First-principles data

When K3MgCuBiO6 (C2) is calculated with HSE, the average nearest-neighbor distance at the 6-coordinate Cu site is 2.197 Å.